Simulation summary

compound & symmetry & system & method & remark & result \\
\hline
AlN & - & complex formed by a vacant aluminum site and beryllium incorporated on the aluminum sublattice & HSE & Be_Al–v_Al(+2) can rearrange into a lower defect; the host may rearrange around Be_Al–v_Al(+2); Be_Al–v_Al can rearrange into a lower defect; shallow levels aren't counted & maximum stable charge 2 e \\
rhombohedral Ba$_{2}$MgC$_{6}$O$_{6}$N$_{6}$ & R-3 & (01-12) facet, O (out of CO) termination above Ba, C (out of CO) and N, from the bulk band edges & r²SCAN & - & VBM depth below vacuum 6.44 eV \\
rhombohedral Hf$_{3}$VTe$_{8}$ & R-3m & - & r²SCAN+rVV10 & - & exfoliation energy 18.2 meV/Å²; exfoliation energy 79 meV/atom; exfoliation energy relative to a lower-energy bulk stacking 21.0 meV/Å²; N(E$_{F}$) of the monolayer 0.45 per eV per atom; monolayer work function 5.26 eV \\
hexagonal CaCuBi & P6$_{3}$/mmc & (10-10) facet, half a layer of Ca termination above CuBi & r²SCAN+rVV10 & - & displacement of surface calcium atoms away from the middle of the slab -0.35 Å \\
LiSCN & Pnma & (111) surface, ending in half a plane of N over C & r²SCAN & - & displacement of surface nitrogen atoms away from the middle of the slab -0.37 Å \\
orthorhombic CoNbSe$_{4}$ & Pmn2$_{1}$ & - & r²SCAN+rVV10 & - & computed bandgap in the monolayer limit 0.00 eV \\
ScInO3 & R-3 & (10-14) surface, ending in O over 2 O, from the bulk band edges & HSE & - & electron affinity 3.31 eV \\
Ba$_{2}$V$_{0.5}$Fe$_{0.5}$O$_{4}$ & P2$_{1}$/c & statistically disordered mixed crystal & r²SCAN+U & - & formation energy per atom -2.81 eV atom⁻¹ \\
triclinic Ba$_{3}$Al$_{4}$O$_{9}$ & P-1 & silicon incorporated on the aluminum sublattice, Wyckoff position 2i (0.26, 0.72, 0.43), at the chemical potential limit that most favours the defect & r²SCAN with HSE06 band edges & further charges may be stable & formation energy ΔE$_{f}$ with the Fermi level at the center of the bandgap -0.44 eV \\
cubic Sr$_{2}$NiTeO$_{6}$ & Fm-3m & (111) facet, half a layer of Ni termination above SrO$_{3}$, from the bulk band edges & r²SCAN+U & - & electron affinity 2.50 eV \\
Na2Ho2B2TeO10 & P21/c & Na migration by the interstitial mechanism, charge: 1, path: the easiest & HSE06 on a learned potential's paths & - & migration energy barrier 0.15 eV \\
orthorhombic Ni$_{3}$PdSi$_{4}$ & Pmm2 & (001) facet, NiPd termination above 2 Si & r²SCAN & - & work function 4.15 eV \\